Computed values

ScInTe2 [R-3m] | r²SCAN+rVV10 | shear modulus 24 GPa | Young's modulus of elasticity 60 GPa
orthorhombic Mg₂ZrAu [Pnma] | DFT-r2SCAN | net magnetization 0.00 μB/atom
MoGeBi [Pm] | r²SCAN+rVV10 | calculated density 9.31 g cm⁻³ | E_compound − E_competing phases 125 meV per atom | cohesive energy 4.20 eV/atom | DOS at the Fermi level 0.34 per eV per atom
(11-2)-oriented monoclinic Cs₈MoAs₁₄S₄ surface [C2] | r²SCAN+rVV10 | specific surface energy 0.23 J/m^2
monoclinic P₃N₄ [C2/m] | the learned potential PET-MAD, at its own relaxed structure and not DFT's | equilibrium volume predicted by a machine-learned interatomic potential 11.54 Å3/atom | formation energy from a machine learning potential at its own optimized geometries -0.239 eV/atom | ML-potential decomposition energy (negative if stable, all structures relaxed with the same potential) 132 meV per atom
monoclinic CuMgFeO₃ [Cm] | r²SCAN+U | mean atomic volume 10.8 Å3/atom
(0001)-oriented trigonal MgBe₈C₃N₂ surface [P-3m1] | DFT-r2SCAN | ionisation energy 3.49 eV
(111)-oriented cubic MnZn₂ surface [Fd-3m] | DFT-r2SCAN | specific surface energy 1.27 J/m^2